Calculated properties

HSE06+D3(BJ) predicts that a freestanding sheet of CuAs2Se (space group P3m1) (2-layer slab) (remark: doubtful) has a work function of 4.4 eV. HSE06 hybrid DFT gives a (010)-oriented film of BaIr2Sn2 (ca. 12 Å thick, in the ordered crystal's own setting, outermost Sn sites occupied by Pb) a work function of 3.7 eV. HSE06 hybrid DFT gives a Bi atom occupying a Ca lattice site (Bi_Ca) in a sheet of CaMgSbI (site fraction 1/8) (remark: doubtful) a work function of 4.3 eV. HSE06 hybrid DFT predicts that the (100) facet of NbCu2 (space group I4/mmm) (d_slab = 8.1 Å) has a work function of 4.2 eV. r2SCAN+SOC gives the (101) facet of RhCu4Zn5 (space group P4/mmm) (d_slab = 11.6 Å) a work function of 4.3 eV. r2SCAN-L gives the (110) surface of Sn3AsTe2 (space group I4/mmm) (12.1 Å film) a work function of 4.4 eV. HSE06 hybrid DFT predicts that a (110)-oriented film of Sc4Ru3Si (ca. 9 Å thick, in the ordered crystal's own setting, outermost Ru sites occupied by Ir) has a work function of 4.2 eV. r2SCAN meta-GGA gives the (311) surface of PtCu3 (space group Pm-3m) (5.5 Å film) a work function of 4.7 eV. BEEF-vdW gives the (11-20) facet of Sc4GaGeC2 (space group P-6m2) (d_slab = 8.2 Å) a work function of 3.2 eV. DFT (PBEsol) gives the (101) facet of BiTeS2O (space group P4/nmm) (d_slab = 11.3 Å) a work function of 4.6 eV. r2SCAN+SOC gives the (100) facet of WPd2 (space group Immm) (d_slab = 6.9 Å) a work function of 4.7 eV. DFT (PBEsol) predicts that the (001) facet of TaRh2 (space group Pnma) (d_slab = 4.1 Å) has a work function of 4.2 eV. DFT (PBEsol) gives a (101) film of RhSn2 (about 11 Å thick, with Ge for the outermost Sn) a work function of 4.5 eV. MVS predicts that a freestanding sheet of ordered Hf0.25Zr0.5Ti0.25Te2 (space group P2/m) (2-layer slab) has a work function of 5.1 eV. SOGGA gives the (101) facet of Ba4Sr4Ca5 (space group I4/m) (d_slab = 11.0 Å) a work function of 2.5 eV. DFT (PBEsol) predicts that the (110) facet of MgZrPdCu (space group F-43m) (d_slab = 11.3 Å) has a work function of 3.8 eV. AM05 gives the (10-10) facet of TaWCo4 (space group P-3m1) (d_slab = 12.1 Å) a work function of 4.0 eV. BLYP gives the (100) facet of BaRuIrGe2 (space group I-4m2) (d_slab = 17.1 Å) a work function of 3.4 eV. r2SCAN meta-GGA gives a (110)-oriented film of Zr3Fe2Rh (film thickness ~9 Å, {110}-oriented with respect to the parent cubic axes, Ni in place of the outermost Fe) (remark: doubtful) a work function of 3.8 eV. DFT (PBEsol) gives a (110)-oriented film of WCu4Al3 (ca. 8 Å thick, outermost aluminum exchanged for platinum) a work function of 4.9 eV. r2SCAN meta-GGA gives the (100) surface of CoNiInSb (space group P21) (14.6 Å film) a work function of 4.4 eV. r2SCAN meta-GGA gives the (110) facet of Ta3VW4 (space group P4/mmm) (d_slab = 6.7 Å) a work function of 4.8 eV. optB88-vdW predicts that the (10-10) facet of PdSn (space group P63/mmc) (d_slab = 14.1 Å) has a work function of 4.3 eV. vdW-DF-cx predicts that the (10-10) facet of Au3Bi5Sb (space group P31m) (d_slab = 11.7 Å) has a work function of 4.0 eV. HSE06 hybrid DFT gives the (010) facet of Au6Ag2Ge (space group Cmmm) (d_slab = 14.1 Å) a work function of 4.9 eV. DFT-LDA predicts that the (10-10) facet of FeAl6Si2 (space group P-62m) (d_slab = 11.5 Å) has a work function of 4.1 eV. BLYP gives the (110) facet of Hf2C (space group Fd-3m) (d_slab = 8.1 Å) a work function of 2.6 eV. r2SCAN meta-GGA gives the (110) facet of Sc4Te4Se (space group C2/m) (d_slab = 3.8 Å) a work function of 4.0 eV. vdW-DF3-opt2 predicts that a (111)-oriented film of IrRh3 (ca. 11 Å thick, outermost iridium exchanged for platinum) has a work function of 5.6 eV. DFT (PBEsol) gives the (001) surface of Pb2RuBiO6 (space group P21/c) (16.6 Å film) (remark: not the ground state) a work function of 4.2 eV. HSE06+D3(BJ) gives a freestanding sheet of MoReSe4 (space group Pmmn) (4-layer slab) a work function of 4.3 eV. PBEsol+D3 predicts that the (100) surface of Ca2Au2Zn (space group P4/mbm) (11.0 Å film) has a work function of 2.8 eV.